DFT results

formula & symmetry & method & theoretical excess of the least direct gap over the band gap in TASK [eV] \\
\hline
Li$_2$GeMoO$_6$ & R3 & TASK & 0.02 \\
Cd$_2$LiBrCl$_4$ & Cm & TASK & 0.16 \\
Au$_2$ZnBr$_3$Cl & Ima2 & TASK & 0.28 \\
SrRa$_2$Br$_6$ & P$\bar{6}$2m & TASK & 0.00 \\
osarsite (OsAsS) & - & TASK & 0.32 \\
SrTeO$_3$ & R3c & TASK & 0.05 \\
MgLa$_2$GeO$_6$ & R$\bar{3}$ & TASK & 0.12 \\
HfLi$_2$N$_2$ & P$\bar{3}$m1 & TASK & 0.88 \\
InBiRb$_2$Br$_6$ & I4/m & TASK & 0.00 \\
SnBaRb$_2$F$_6$ & R3 & TASK & 0.00 \\
α-cristobalite GaPO$_4$ & - & TASK & 0.00 \\
Li$_2$CN$_2$ & I4/mmm & TASK & 0.02 \\
Cs4K2(O2)3 & Immm & TASK & 0.07 \\
Be$_2$RbF$_5$ & C2 & TASK & 0.00 \\
Au$_2$ZnCl$_4$ & I$\bar{4}$ & TASK & 0.00 \\
GaLiF$_3$ & P$\bar{1}$ & TASK & 0.08 \\
BeO$_2$H$_2$ & P2$_1$2$_1$2$_1$ & TASK & 0.00 \\
ZnBaO$_2$ & P3$_1$21 & TASK & 0.02 \\
CrLi$_4$O$_5$ & C2/c & TASK & 0.05 \\
WPO$_4$N & Cc & TASK & 0.08 \\
Sr$_3$Li$_4$Ge$_2$N$_6$ & C2/m & TASK & 0.11 \\
ZnAg$_2$Br$_3$Cl & Pmn2$_1$ & TASK & 0.00 \\
CdAgAsO$_4$ & Fdd2 & TASK & 0.15 \\
Zn$_2$NBr & Pna2$_1$ & TASK & 0.00 \\
MgLiBN$_2$ & I$\bar{4}$m2 & TASK & 1.13 \\
zircon-type CrCaO$_4$ & - & TASK & 0.00 \\
ZnCdSr$_2$O$_4$ & Cm & TASK & 0.35 \\
ZrZnLi$_2$O$_4$ & I$\bar{4}$m2 & TASK & 1.27 \\